Mo_ads on the Mo/Si-terminated (110) surface of MoSi2 (C11b), ideal cut; r2SCAN + transition-state theory with r2SCAN vibrations (remark: this method missed its lab check on pure metals' adatoms; its lowest form is Mo on Si's site plus Si adatom; uses lower magnetic states in which it wasn't relaxed; this ideal face wouldn't be stable in equilibrium; may not be converged with the cell's size); lg(δD) for surface mass transport parallel to [-110], δD in cm³/s, T = 100 °C, stoichiometric crystal -61.1; lg(δD) for surface mass transport parallel to [-110], δD in cm³/s, T = 300 °C, stoichiometric crystal -43.1; lg(δD) for surface mass transport parallel to [-110], δD in cm³/s, T = 400 °C, stoichiometric crystal -38.1